TM gives Ru4Co3Ir5 [C2] (remark: doubtful: it includes the strain energy of another functional's geometry) an energy of mixing from RuCo2 and RuIr2 in the Immm structure of -3.805 meV/atom.